Calculations on CuGa2Al5 (Cmcm) with DFT (r2SCAN) yield a mass density of 4.31 g/cc, a ΔE vs. competing phases of 71 meV/atom, a cohesion energy of 3.45 eV per atom and a Fermi-level density of states of 0.33 per eV per atom. With derived from a search for surface states (r²SCAN+rVV10), we obtain for orthorhombic BeCdTe<sub>2</sub> (Pca2<sub>1</sub>) (remark: may differ on a face or cut of like energy) a fraction of the bulk semilocal band gap retained at the surface of 100 %. Calculations on orthorhombic V<sub>4</sub>C<sub>3</sub> (Cmmm) with DFT (r2SCAN) yield a volume of 9.9 Å³/atom. With DFT (r2SCAN), we obtain for rhombohedral SnCd<sub>2</sub>SF<sub>4</sub> (R-3m) a mass density of 5.83 g/cc, a ΔE vs. competing phases of 93 meV/atom and a cohesion energy of 3.43 eV per atom. With hybrid DFT (HSE06), we obtain for orthorhombic ZrGaF<sub>7</sub> (Cmme) a calculated minimum direct band gap of 7.87 eV. With DFT (r2SCAN), we obtain for orthorhombic Nb<sub>13</sub>KO<sub>33</sub> (Pmmm) a total magnetic moment per atom of 0.00 μ_B/atom. With DFT (r2SCAN), we obtain for orthorhombic Rh<sub>2</sub>Ta (Pnma) an E<sub>form</sub> of -0.62 eV per atom. Calculations on cubic trihafnium tetranitride with DFT (r2SCAN) yield a total magnetic moment per atom of 0.00 μ_B/atom. With G0W0 from r²SCAN, before the exciton, we obtain for monoclinic W<sub>2</sub>LaAsO<sub>9</sub> (C2/c) a calculated QP gap E<sub>g</sub> (G₀W₀, no e–h interaction) of 6.25 eV. With DFT (r2SCAN), we obtain for RuO2 (I41/amd) a calculated band-gap energy of 0.00 eV. When RuO2 (rutile, P42/mnm) is measured, the band gap is 0 eV (metallic, no gap). With r²SCAN+rVV10, we obtain for hexagonal Ta<sub>3</sub>MnS<sub>6</sub> (P6<sub>3</sub>/mcm) a total magnetic moment per atom of 0.44 μ_B/atom. Calculations on the (0001) surface plane of rhombohedral Nb<sub>14</sub>Pt<sub>2</sub>N<sub>13</sub> (R-3m) (slab: large) with RPBE yield a RPBE adsorption energy of H of -0.03 eV, an OH adsorption energy (RPBE) of 0.52 eV and an energy of adsorption of H minus that of OH using the Hammer–Hansen–Nørskov revised PBE (RPBE) functional of -0.55 eV. With hybrid DFT (HSE06), we obtain for NiPt2S6 (P-31m) a calculated minimum direct band gap of 0.55 eV. Calculations on the (001) surface of Cd2Al2Te5 (C2) with r²SCAN+rVV10 yield a γ<sub>surf</sub> of 0.40 J m-2. Calculations on monoclinic Ga<sub>2</sub>SrBaLi<sub>2</sub>N<sub>4</sub> (P2<sub>1</sub>/c) with r²SCAN+rVV10 yield a B<sub>0</sub> of 93 GPa. With DFT (r2SCAN), we obtain for RhAlGe (F-43m) an E<sub>form</sub> of -0.53 eV per atom. With r²SCAN+U, we obtain for monoclinic Ni<sub>4</sub>O<sub>5</sub>H<sub>3</sub>F (P2/m) a shear modulus μ of 52 GPa and a Young's modulus of 132 GPa. With the study of a defect (r²SCAN+rVV10, against HSE06's band edges), we obtain for a nitrogen substitutional on carbon in triclinic SrBaC<sub>3</sub> (P-1) an E<sub>form</sub> (mid-gap Fermi level, growth conditions favoring the defect) of -0.10 eV. With r²SCAN+rVV10, we obtain for K2Sn2O3 (R32) a B<sub>0</sub> of 36 GPa. Calculations on hexagonal Mo<sub>2</sub>Ti<sub>3</sub>Si<sub>3</sub>C (P6<sub>3</sub>/mcm) (face: (0 0 1)) with DFT (r2SCAN) yield an area-averaged γ of the equilibrium crystal shape (ECS) of 2.37 J m-2, a percentage of total facet area from the dominant form in the equilibrium morphology of 40 %, an equilibrium morphology flatness of 1.04, an elongation of the Wulff shape of 1, an ECS sphericity of 0.96 and a formation energy at a particle size of 5 nm of -0.511 eV per atom. With DFT (r2SCAN), we obtain for orthorhombic W<sub>4</sub>BaN<sub>6</sub> (Pmm2) a shear modulus μ of 81 GPa and a Young's modulus of 216 GPa. Calculations on CeHf3O8 (P-1) with DFT (r2SCAN) yield a total magnetic moment per atom of 0.00 μ_B/atom. With DFT (LDA), we obtain for tetragonal Cd<sub>2</sub>Rh<sub>5</sub>B<sub>2</sub>As (P4/mbm) a mass density of 10.85 g/cc, a ΔE vs. competing phases of 14 meV/atom and a Fermi-level density of states of 0.45 per eV per atom. Calculations on hydrogen at an interstitial site in tetragonal Bi<sub>2</sub>Mg<sub>5</sub>Te<sub>2</sub> (I-42d) with r²SCAN+rVV10, against HSE06's band edges yield a donor ionization energy of 1.00 eV, an acceptor level position above E<sub>v</sub> of 0.58 eV, a distance of the deepest charge transition level from the closer band edge of 0.58 eV and a H⁺ interstitial formation energy at the valence band edge of 0.90 eV.